Task: estimate the r2SCAN result for tetragonal MgAu₅Zn (space group P4/mmm, tetragonal).
Answer: calculated electronic band gap Eg with SOC included 0.00 eV

Task: estimate the r2SCAN result for rhombohedral Sc₄Ni₂Pd (space group R-3m, rhombohedral).
Answer: Sc 3d contribution to N(EF) in states per eV per Sc atom 0.69, Ni 3d contribution to N(EF) in states per eV per Ni atom 0.41 and Pd 4d contribution to N(EF) in states per eV per Pd atom 0.18